Calculated properties

Formula; System; Method; Remark; Result
the sublimation Ga2(C6H12NO)2(Me)4(s) → Ga2(C6H12NO)2(Me)4(g) (C6H12NO has SMILES CC([O-])=NC(C)(C)C); molecular crystal, space group P-1, hypothetical packing copied from the Al analogue; PBE0-D4//rev-vdW-DF2; "the same calculation in rev-vdW-DF2 missed its lab check on differences between like compounds; a free molecule has an imaginary mode"; "static sublimation energy (no vibrations) 111.1 kJ/mol; sublimation enthalpy at 298 K 104.0 kJ/mol; D4 dispersion part of the static sublimation energy 128.1 kJ/mol"
solid Ga(iPr-amd)2Cl; molecular crystal, space group C2/c, 2 formula units per primitive cell; rev-vdW-DF2; "this method missed its lab check on differences between like compounds; this functional's sublimation energies depend on the pseudopotentials"; "static sublimation energy (no vibrations) 145.0 kJ/mol; sublimation enthalpy at 298 K (estimated as the static energy minus 2RT) 140.0 kJ/mol; energy to separate the crystal into unrelaxed molecules 154.6 kJ/mol; energy change of a free molecule on relaxing from its shape in the crystal -9.6 kJ/mol"
sublimation Al2(C12H27O4Si)2(Me)4(s) → Al2(C12H27O4Si)2(Me)4(g) (C12H27O4Si has SMILES CC(C)(C)O[Si]([O-])(OC(C)(C)C)OC(C)(C)C); molecular crystal, space group Pnn2, 2 formula units per primitive cell; r2SCAN-D4//rev-vdW-DF2; the same calculation in rev-vdW-DF2 missed its lab check on differences between like compounds; "static sublimation energy (no vibrations) 135.6 kJ/mol; sublimation enthalpy at 298 K (estimated as the static energy minus 2RT) 130.7 kJ/mol; D4 dispersion part of the static sublimation energy 106.2 kJ/mol"
solid Ga(C11H24NOS)3 (C11H24NOS has SMILES CCN(CC)CC([O-])CSC(C)(C)C); molecular crystal, space group P-1, 2 formula units per primitive cell; r2SCAN+rVV10//rev-vdW-DF2; the same calculation in rev-vdW-DF2 missed its lab check on differences between like compounds; "static sublimation energy (no vibrations) 216.0 kJ/mol; sublimation enthalpy at 298 K (estimated as the static energy minus 2RT) 211.0 kJ/mol"
sublimation Ga2(NHtBu)2H4(s) → Ga2(NHtBu)2H4(g); molecular crystal, space group Pccn, 4 formula units per primitive cell; rev-vdW-DF2; "this method missed its lab check on differences between like compounds; this functional's sublimation energies depend on the pseudopotentials"; "static sublimation energy (no vibrations) 95.3 kJ/mol; sublimation enthalpy at 298 K (estimated as the static energy minus 2RT) 90.3 kJ/mol; energy to separate the crystal into unrelaxed molecules 97.3 kJ/mol; energy change of a free molecule on relaxing from its shape in the crystal -2.1 kJ/mol"
formation of gas-phase CrO2F2 from crystalline CrO2F2; layered structure, space group P21/c, 4 formula units per primitive cell; rev-vdW-DF2; "this method missed its lab check on differences between like compounds; the volume may be wrong, to judge by measurements; the crystal's bond lengths may be wrong, to judge by measurements; this functional's sublimation energies depend on the pseudopotentials"; "static sublimation energy (no vibrations) 24.1 kJ/mol; sublimation enthalpy at 298 K 19.2 kJ/mol"
solid Hf(C5Me5)(BH4)3; molecular crystal, space group P-1, 2 formula units per primitive cell, hypothetical packing copied from the Zr analogue; r2SCAN+rVV10//rev-vdW-DF2; the same calculation in rev-vdW-DF2 missed its lab check on differences between like compounds; "static sublimation energy (no vibrations) 102.8 kJ/mol; sublimation enthalpy at 298 K (estimated as the static energy minus 2RT) 97.8 kJ/mol"
solid C16H41N3Si3 (SMILES CC(C)N=C(N(C(C)C)[Si](C)(C)C)N([Si](C)(C)C)[Si](C)(C)C); molecular crystal, space group P-1, 2 formula units per primitive cell; PBE0-D4//rev-vdW-DF2; the same calculation in rev-vdW-DF2 missed its lab check on differences between like compounds; "static sublimation energy (no vibrations) 96.0 kJ/mol; sublimation enthalpy at 298 K (estimated as the static energy minus 2RT) 91.1 kJ/mol; D4 dispersion part of the static sublimation energy 118.0 kJ/mol"
solid Zn(acac)2(py); molecular crystal, space group P21/c, 4 formula units per primitive cell; PBE0-D4//rev-vdW-DF2; the same calculation in rev-vdW-DF2 missed its lab check on differences between like compounds; "static sublimation energy (no vibrations) 143.1 kJ/mol; sublimation enthalpy at 298 K (estimated as the static energy minus 2RT) 138.2 kJ/mol; D4 dispersion part of the static sublimation energy 144.5 kJ/mol"
solid CCl3F3Si (SMILES FC(F)(F)[Si](Cl)(Cl)Cl); molecular crystal, space group C2/m, 2 formula units per primitive cell; r2SCAN+rVV10//rev-vdW-DF2; the same calculation in rev-vdW-DF2 missed its lab check on differences between like compounds; "static sublimation energy (no vibrations) 52.0 kJ/mol; sublimation enthalpy at 298 K 47.1 kJ/mol"
solid Hf(C5Me5)(BH4)2Cl; molecular crystal, space group P21/c, 4 formula units per primitive cell, hypothetical packing copied from the Zr analogue; PBE0-D4//rev-vdW-DF2; the same calculation in rev-vdW-DF2 missed its lab check on differences between like compounds; "static sublimation energy (no vibrations) 91.3 kJ/mol; sublimation enthalpy at 298 K (estimated as the static energy minus 2RT) 86.3 kJ/mol; D4 dispersion part of the static sublimation energy 92.9 kJ/mol"
solid Ru(C12H12) (C12H12 has SMILES c1c[cH-]c(CCc2ccc[cH-]2)c1); molecular crystal, space group Pbca, 8 formula units per primitive cell, hypothetical packing copied from the Fe analogue; r2SCAN+rVV10//rev-vdW-DF2; the same calculation in rev-vdW-DF2 missed its lab check on differences between like compounds; "static sublimation energy (no vibrations) 98.2 kJ/mol; sublimation enthalpy at 298 K (estimated as the static energy minus 2RT) 93.3 kJ/mol"
solid Zn(tmeda)(C3H9SSi)2 (C3H9SSi has SMILES C[Si](C)(C)[S-]); molecular crystal, space group C2/c, 6 formula units per primitive cell, an ordered model of a disordered crystal; PBE0-D4//rev-vdW-DF2; the same calculation in rev-vdW-DF2 missed its lab check on differences between like compounds; "static sublimation energy (no vibrations) 124.3 kJ/mol; sublimation enthalpy at 298 K (estimated as the static energy minus 2RT) 119.3 kJ/mol; D4 dispersion part of the static sublimation energy 122.6 kJ/mol"
solid W(C9H12)(CO)3 (C9H12 has SMILES [CH2-]CCC[c-]1cccc1); molecular crystal, space group P21/c, 4 formula units per primitive cell; PBE0-D4//rev-vdW-DF2; the same calculation in rev-vdW-DF2 missed its lab check on differences between like compounds; "static sublimation energy (no vibrations) 97.6 kJ/mol; sublimation enthalpy at 298 K (estimated as the static energy minus 2RT) 92.7 kJ/mol; D4 dispersion part of the static sublimation energy 98.0 kJ/mol"
solid Ba(C5Me5)2(thf)2; molecular crystal, space group C2/c, 4 formula units per primitive cell; r2SCAN+rVV10//rev-vdW-DF2; the same calculation in rev-vdW-DF2 missed its lab check on differences between like compounds; "static sublimation energy (no vibrations) 197.0 kJ/mol; sublimation enthalpy at 298 K (estimated as the static energy minus 2RT) 192.0 kJ/mol"
solid Ir(C15H26P)(CO) (C15H26P has SMILES CCP(CC)CC[c-]1c(C)c(C)c(C)c1C); molecular crystal, space group P21/c, 4 formula units per primitive cell; r2SCAN+rVV10//rev-vdW-DF2; the same calculation in rev-vdW-DF2 missed its lab check on differences between like compounds; "static sublimation energy (no vibrations) 140.0 kJ/mol; sublimation enthalpy at 298 K (estimated as the static energy minus 2RT) 135.0 kJ/mol"
solid Rh(C5H7O3)3 (C5H7O3 has SMILES COC(=O)C=C(C)[O-]); molecular crystal, space group P-1, 2 formula units per primitive cell, hypothetical packing copied from the Al analogue; rev-vdW-DF2; "this method missed its lab check on differences between like compounds; this functional's sublimation energies depend on the pseudopotentials"; "static sublimation energy (no vibrations) 140.8 kJ/mol; sublimation enthalpy at 298 K (estimated as the static energy minus 2RT) 135.8 kJ/mol; energy to separate the crystal into unrelaxed molecules 150.1 kJ/mol; energy change of a free molecule on relaxing from its shape in the crystal -9.3 kJ/mol"
solid Zr(C7H7)2Cl2 (C7H7 has SMILES C=Cc1cc[cH-]c1); molecular crystal, space group C2/c, 2 formula units per primitive cell; r2SCAN+rVV10//rev-vdW-DF2; the same calculation in rev-vdW-DF2 missed its lab check on differences between like compounds; "static sublimation energy (no vibrations) 137.1 kJ/mol; sublimation enthalpy at 298 K 132.4 kJ/mol"
solid Ru(C8H10O)(acac)2 (C8H10O has SMILES C1=CC2CC=CC(C1)O2); molecular crystal, space group P-1, 2 formula units per primitive cell; r2SCAN-D4//rev-vdW-DF2; the same calculation in rev-vdW-DF2 missed its lab check on differences between like compounds; "static sublimation energy (no vibrations) 131.1 kJ/mol; sublimation enthalpy at 298 K (estimated as the static energy minus 2RT) 126.2 kJ/mol; D4 dispersion part of the static sublimation energy 85.7 kJ/mol"
solid Hf(acac)3(OiPr); molecular crystal, space group Pna21, 4 formula units per primitive cell, hypothetical packing copied from the Zr analogue; PBE0-D4//rev-vdW-DF2; the same calculation in rev-vdW-DF2 missed its lab check on differences between like compounds; "static sublimation energy (no vibrations) 128.4 kJ/mol; sublimation enthalpy at 298 K (estimated as the static energy minus 2RT) 123.4 kJ/mol; D4 dispersion part of the static sublimation energy 148.5 kJ/mol"
sublimation Ga2(C6H14NO)2(tBu)4(s) → Ga2(C6H14NO)2(tBu)4(g) (C6H14NO has SMILES CC(C)(C)NCC[O-]); molecular crystal, space group P21/c, 2 formula units per primitive cell; rev-vdW-DF2; "this method missed its lab check on differences between like compounds; this functional's sublimation energies depend on the pseudopotentials"; "static sublimation energy (no vibrations) 163.2 kJ/mol; sublimation enthalpy at 298 K (estimated as the static energy minus 2RT) 158.3 kJ/mol; energy to separate the crystal into unrelaxed molecules 171.6 kJ/mol; energy change of a free molecule on relaxing from its shape in the crystal -8.4 kJ/mol"
sublimation 1/2 Al2(C12H26N2O2)2(Me)2(s) → AlC13H29N2O2(g) (C12H26N2O2 has SMILES CN(C)CCN(CC(C)(C)[O-])CC(C)(C)[O-]); molecular crystal, space group P21/c, 2 formula units per primitive cell; PBE0-D4//rev-vdW-DF2; the same calculation in rev-vdW-DF2 missed its lab check on differences between like compounds; "static sublimation energy (no vibrations) 167.0 kJ/mol; sublimation enthalpy at 298 K (estimated as the static energy minus 2RT) 162.0 kJ/mol"
solid Al(C9H18NO)(C7H13N)H2 (C9H18NO has SMILES CC1(C)CCCC(C)(C)N1[O-], C7H13N has SMILES C1CN2CCC1CC2); molecular crystal, space group P21/m, 2 formula units per primitive cell; r2SCAN-D4//rev-vdW-DF2; the same calculation in rev-vdW-DF2 missed its lab check on differences between like compounds; "static sublimation energy (no vibrations) 115.5 kJ/mol; sublimation enthalpy at 298 K (estimated as the static energy minus 2RT) 110.6 kJ/mol; D4 dispersion part of the static sublimation energy 72.1 kJ/mol"
solid Ru(C18H24) (C18H24 has SMILES CC(C)C(c1ccc[cH-]1)C([c-]1cccc1)C(C)C); molecular crystal, space group P21, 2 formula units per primitive cell; rev-vdW-DF2; "this method missed its lab check on differences between like compounds; this functional's sublimation energies depend on the pseudopotentials"; "static sublimation energy (no vibrations) 124.9 kJ/mol; sublimation enthalpy at 298 K (estimated as the static energy minus 2RT) 119.9 kJ/mol; energy to separate the crystal into unrelaxed molecules 127.0 kJ/mol; energy change of a free molecule on relaxing from its shape in the crystal -2.1 kJ/mol"
solid C15H30N3S6Sb (SMILES CCN(CC)C(=S)[S][Sb]([S]C(=S)N(CC)CC)[S]C(=S)N(CC)CC); molecular crystal, space group P21/c, 4 formula units per primitive cell, an ordered model of a disordered crystal; PBE0-D4//rev-vdW-DF2; the same calculation in rev-vdW-DF2 missed its lab check on differences between like compounds; "static sublimation energy (no vibrations) 180.8 kJ/mol; sublimation enthalpy at 298 K (estimated as the static energy minus 2RT) 175.9 kJ/mol; D4 dispersion part of the static sublimation energy 189.8 kJ/mol"
solid Ir(C6H10)(C5H5) (C6H10 has SMILES C=C(C)C(=C)C); molecular crystal, space group P21/c, 4 formula units per primitive cell, hypothetical packing copied from the Co analogue; r2SCAN+rVV10//rev-vdW-DF2; the same calculation in rev-vdW-DF2 missed its lab check on differences between like compounds; "static sublimation energy (no vibrations) 96.8 kJ/mol; sublimation enthalpy at 298 K 91.4 kJ/mol"
solid Sn(C5H4NSe)2(Me)2 (C5H4NSe has SMILES [Se-]c1ccccn1); molecular crystal, space group Pna21, 8 formula units per primitive cell; rev-vdW-DF2; "this method missed its lab check on differences between like compounds; this functional's sublimation energies depend on the pseudopotentials"; "static sublimation energy (no vibrations) 129.6 kJ/mol; sublimation enthalpy at 298 K (estimated as the static energy minus 2RT) 124.6 kJ/mol; energy to separate the crystal into unrelaxed molecules 134.2 kJ/mol; energy change of a free molecule on relaxing from its shape in the crystal -4.6 kJ/mol"
solid Ga(C9H22N3Si)(Me)2 (C9H22N3Si has SMILES [CH2-][Si](C)(C)C1N(C)CN(C)CN1C); molecular crystal, space group P21/c, 4 formula units per primitive cell; r2SCAN+rVV10//rev-vdW-DF2; the same calculation in rev-vdW-DF2 missed its lab check on differences between like compounds; "static sublimation energy (no vibrations) 116.6 kJ/mol; sublimation enthalpy at 298 K (estimated as the static energy minus 2RT) 111.6 kJ/mol"
solid Zn(C14H24N)(Et) (C14H24N has SMILES Cc1c(C)c(C)[c-](CCCN(C)C)c1C); molecular crystal, space group Pna21, 4 formula units per primitive cell; r2SCAN-D4//rev-vdW-DF2; "the same calculation in rev-vdW-DF2 missed its lab check on differences between like compounds; the molecule's bonding changes as it leaves the crystal"; "static sublimation energy (no vibrations) 109.2 kJ/mol; sublimation enthalpy at 298 K (estimated as the static energy minus 2RT) 104.2 kJ/mol; D4 dispersion part of the static sublimation energy 66.7 kJ/mol"
the sublimation 1/2 Al2(NEt2)2(tBu)2Cl2(s) → AlC8ClH19N(g); molecular crystal, space group P-1, 1 formula unit per primitive cell, hypothetical packing copied from the Ga analogue; rev-vdW-DF2; "this method missed its lab check on differences between like compounds; this functional's sublimation energies depend on the pseudopotentials"; "static sublimation energy (no vibrations) 189.3 kJ/mol; sublimation enthalpy at 298 K 183.4 kJ/mol"
HgI2(s); molecular crystal, space group Cmc21, 2 formula units per primitive cell; PBE0-D4//rev-vdW-DF2; the same calculation in rev-vdW-DF2 missed its lab check on differences between like compounds; "static sublimation energy (no vibrations) 96.6 kJ/mol; sublimation enthalpy at 298 K 93.0 kJ/mol; D4 dispersion part of the static sublimation energy 83.4 kJ/mol"
solid Ru(C5F5)(C5H5) (C5F5 has SMILES Fc1c(F)c(F)[c-](F)c1F); molecular crystal, space group P21/m, 2 formula units per primitive cell, hypothetical packing copied from the Fe analogue; r2SCAN-D4//rev-vdW-DF2; the same calculation in rev-vdW-DF2 missed its lab check on differences between like compounds; "static sublimation energy (no vibrations) 78.7 kJ/mol; sublimation enthalpy at 298 K 73.1 kJ/mol; D4 dispersion part of the static sublimation energy 45.2 kJ/mol"